MnFeIn$_4$O$_8$ (F$\bar{4}$3m, no. 216) by DFT-PBE (remark: not the ground state; doubtful) => density of states N(E) averaged over approximately E$_F$ ± 0.4 eV 0.226 states/eV per atom, spin polarisation in the vicinity of the Fermi level -90.66 %
rock salt HfN (Fm$\bar{3}$m, no. 225), neutral native N interstitial, 32 atoms per supercell by optB88-vdW => density of states N(E) averaged over approximately E$_F$ ± 0.4 eV 0.290 states/eV per atom
W2V2S7Se (Pm), Sb_V (next to 6 S), 1 in every 4 substituted by DFT-r2SCAN => density of states N(E) averaged over approximately E$_F$ ± 0.4 eV 0.373 states/eV per atom
PdHf$_2$ (Fm$\bar{3}$m, no. 225) by DFT-PBE => density of states N(E) averaged over approximately E$_F$ ± 0.4 eV 1.344 states/eV per atom